DFT results

r²SCAN run on YZr2N3 (I4/mmm, #139) finished: formation energy = -1.92 eV/atom
r²SCAN run on scandium zirconate (P-1, #2), (112) surface plane finished: surface energy = 0.99 J/m2
r²SCAN run on GdNi2B2 (I4/mmm), (112) surface finished: surface energy = 1.85 J/m2
r²SCAN run on V8MoTc2 (C2/m), (11-2) surface finished: surface energy = 3.19 J/m2
r²SCAN run on γ-titanium aluminide (P4/mmm, #123), (110) surface plane finished: surface energy = 1.69 J/m2
r²SCAN run on Ru2O5 (C2/c, #15) finished: shear modulus = 97 GPa, Young's modulus = 245 GPa
r²SCAN run on LiHo3GeS7 (P63, #173) finished: density = 5.51 g/cm³, energy above competing phases = -1 meV/atom [expt.: density = 5.556 g/cm³ (hexagonal, X-ray density)]
r²SCAN run on Sc3NiGe2 (Pnma) finished: volume = 18.6 Å³/atom
r2SCAN+rVV10 run on VTe4 (P4/mcc, #124) finished: formation energy = -0.24 eV/atom
r²SCAN run on VNiAl (P4mm, #99) finished: calculated band gap = 0.00 eV
r²SCAN run on SmGa2 (P6/mmm, #191) finished: bulk modulus = 80 GPa
r²SCAN run on Th3Pd2Ge4 (C2/m, #12), (112) surface plane finished: surface energy = 1.11 J/m2
r²SCAN run on Li2MgH4 (Cmmm, #65) finished: density = 0.99 g/cm³, energy above competing phases = 38 meV/atom, cohesive energy = 2.37 eV/atom
r²SCAN run on Ca3BN3 (P4/mmm), (110) surface finished: ionization potential = 2.76 eV
r²SCAN run on CdSnSb2 (I-42d, #122), (114) surface plane finished: surface energy = 0.52 J/m2
G0W0 with the Bethe-Salpeter equation (from r2SCAN) run on Ca2Ni3O8 (C2/m) (remark: estimated for the indirect exciton, with the direct one at 1.38 eV) finished: calculated optical gap by G0W0 and the Bethe-Salpeter equation = 1.30 eV